Calculated properties

- Ta2O5 in Cmmm, +0.75% uniaxial strain along [010]: PBEsol maximum distance from Ta to its first-shell neighbors 2.211 Å, mean lateral strain ε_lat -0.214 %